First-principles data

| Crystal | Symmetry | Theory | Electron effective mass m* [m0] |
|---|---|---|---|
| barium dihydroxide | P2<sub>1</sub>/c | r2SCAN | 0.45 |
| Cs<sub>2</sub>Ge<sub>3</sub>Br<sub>8</sub> | C2/m | r2SCAN+rVV10 | 0.66 |
| IrGaS<sub>3</sub> | P2<sub>1</sub>/m | r2SCAN+rVV10 | 1.10 |
| C<sub>14</sub>H<sub>12</sub>O<sub>2</sub> | P-1 | r2SCAN+rVV10 | 4.20 |
| CoBa<sub>3</sub>O<sub>4</sub> | C2/c | r2SCAN+U | 5.90 |
| O<sub>2</sub>SnF<sub>5</sub> | C2 | r2SCAN+rVV10 | 48.00 |
| Ta<sub>3</sub>Zn<sub>2</sub>Bi<sub>3</sub>O<sub>14</sub> | R-3m | r2SCAN | 0.52 |
| VZnKCl<sub>6</sub> | C2/c | r2SCAN+U+rVV10 | 31.00 |
| barium orthoborate | Pnnm | r2SCAN | 0.66 |
| AgYFr<sub>2</sub>Cl<sub>6</sub> | Fm-3m | r2SCAN+rVV10 | 0.41 |
| LaTaON2 | Fmmm | r2SCAN | 0.39 |
| lutetium sesquioxide | R-3c | r2SCAN | 0.42 |
| cobalt monoselenide | P-3m1 | r2SCAN+rVV10 | 2.40 |
| C<sub>13</sub>H<sub>11</sub>N<sub>3</sub>O<sub>3</sub>S | C2 | r2SCAN+rVV10 | 3.20 |
| NiHgBaF<sub>6</sub> | P-31c | r2SCAN+U | 0.75 |
| HgRaO<sub>2</sub> | R-3m | r2SCAN+rVV10 | 0.54 |
| Ti<sub>2</sub>PbCaO<sub>6</sub> | Amm2 | r2SCAN | 1.10 |
| GaLi<sub>3</sub>K<sub>2</sub>O<sub>4</sub> | P2<sub>1</sub>/c | r2SCAN | 0.50 |
| RuBi4I2 | I4/m | r2SCAN+rVV10 | 0.72 |
| NpLiNa<sub>2</sub>S<sub>4</sub> | P2/m | r2SCAN | 7.80 |
| InRbFr<sub>2</sub>F<sub>6</sub> | Fm-3m | r2SCAN | 0.45 |
| TlNaTeF<sub>6</sub> | P-31c | r2SCAN | 2.00 |
| Cs3Rb2InCl6 | C2/m | r2SCAN+rVV10 | 0.79 |
| RuLiNa<sub>3</sub>O<sub>5</sub> | P-1 | r2SCAN | 10.00 |